{"compound": "clean (101) face of TiO2 in the anatase structure", "system": "surface Ti atom (bonded to 5 O, and to N of the adsorbate; 0.8 Å below the adsorbate-free surface's top heavy atom) beside intact adsorbed aniline, coverage 0.86 per nm²", "method": "PBEsol ΔSCF on r2SCAN+rVV10 geometries", "remark": "its calibration, in a metal, may not carry over; less sure, as electrons probably drifted into a level that the hole pulls down; less sure for a transition metal in a compound", "Ti 2p3/2 BE (vs. E_vac of the adsorbate-free surface, one-point calibration to experiment) [eV]": 462.85}
{"compound": "bare C54-TiSi2(001)", "system": "surface Ti atom (bonded to 7 Si, and to O of the adsorbate; 0.1 Å above the adsorbate-free surface's top heavy atom) beside intact adsorbed SiMe3(OMe), coverage 0.64 per nm²", "method": "RPBE ΔSCF on r2SCAN+rVV10 geometries", "remark": "its lab check passed, but had no case like this; the thin slab distorts; the surface is metastable, as it has a lower form; its calibration, in a metal, may not carry over; at best metastable, as a reacted form is lower; a bond of the surface opens", "binding energy of the Ti 2p3/2 photoemission line (zero at the Fermi level, calibrated using one measured line) [eV]": 454.07}
{"compound": "clean TiN(100) slab", "system": "surface Ti atom (bonded to 5 N, and to F of the adsorbate; 0.2 Å above the adsorbate-free surface's top heavy atom) beside the adsorbed product of the step WF6 → WF5* + F*, coverage 0.86 per nm²", "method": "r2SCAN ΔSCF on r2SCAN+rVV10 geometries", "remark": "its lab check passed, but had no case like this; the program warned about the relaxation's electronic state; its calibration, in a metal, may not carry over; the product may have lower forms", "binding energy of the Ti 2p3/2 photoemission line (zero at the Fermi level, calibrated using one measured line) [eV]": 455.20}